r²SCAN run on Ga3VO7(11-23) surface (space group R3m, No. 160) (remark: may be polar) finished: γ_surf = 1.24 J m⁻²
r²SCAN run on Hf5Ge3(111) surface (space group I4/mcm, No. 140) finished: γ_surf = 1.88 J m⁻²
r²SCAN run on Hf4ZrN5(310) surface (space group I4/m, No. 87) finished: γ_surf = 1.63 J m⁻²
r²SCAN run on Hf2MoAl3(10-11) surface (space group P6_3/mmc, No. 194) finished: γ_surf = 2.07 J m⁻²